Computed values

O vacancy with extra SH, near the a-SiO2/a-InGaZnO4 interface, 1.3 Å into the amorphous InGaZnO4 from interface 1 | HISS (remark: one site in one model; a metastable level in HSE06; the passivant doesn't stay bonded at the defect; includes a wider rearrangement of the stack; the same calculation in HSE06 missed its lab check) | ε(+2/+1) − E_VBM, a-InGaZnO4 1.46 eV